DFT results

reaction RuO(EtCp)* → Ru(EtCp)* + O* on Ru(10-15) precovered with 11.8 O per nm², 1.35 nm² cell | harmonic transition-state theory on r²SCAN+rVV10//rev-vdW-DF2 (remark: the same calculation in rev-vdW-DF2 missed its lab check on clean surfaces' barriers; the layer rearranges into a higher form than its reference, and a lower one may exist; the search may have missed a lower arrangement of the layer; may be too fast, as any rise to the separated fragments isn't counted) | log10 of the forward rate constant in s⁻¹ (200 °C) 1.9 | log10 of the forward rate constant in s⁻¹ (300 °C) 3.8 | log10 of the forward rate constant in s⁻¹ (400 °C) 5.1
the reaction Ir(cyclo[C(CHCH3)CHCHCHCH])(CO)2* → Ir(CO)2* + cyclo[C(CHCH3)CHCHCHCH]* on Ir(111) | harmonic transition-state theory on r²SCAN+rVV10//rev-vdW-DF2 (remark: the same calculation in rev-vdW-DF2 missed its lab check on barriers; an adsorbate's ring lies on the surface, and has nearly left its metal) | log10 of the forward rate constant in s⁻¹ (200 °C) 6.2 | log10 of the forward rate constant in s⁻¹ (300 °C) 7.4 | log10 of the forward rate constant in s⁻¹ (400 °C) 8.2